{"formula": "melt-quenched amorphous InGaZnO4 (quench rate 270 K/ps)", "case": "O atom (bonded to 2 In and 1 Ga; 3.80 Å from the defect) at an O vacancy (charge 0; the missing O was bonded to 1 In and 2 Ga; nearest metals Ga at 1.7 Å, In at 2.0 Å, Ga at 2.1 Å, Ga at 3.0 Å and Zn at 3.3 Å)", "xc": "r²SCAN", "remark": "not checked against measurements; a learned potential made the glass; with the core hole its sign may differ", "initial-state contribution to the O 1s binding energy shift from the average over O atoms in the defect-free film [eV]": -0.40, "ΔEB(O 1s, initial state) with respect to the same site in the defect-free cell [eV]": -0.16}